Compound & Space group & System & Theory & Result \\
\hline
BaTeI & No. 71 & - & HSE06 & calculated minimum direct energy gap 1.84 eV \\
Pd$_5$Fe$_2$ & No. 15 & (51-1) face & r2SCAN & work function 4.71 eV \\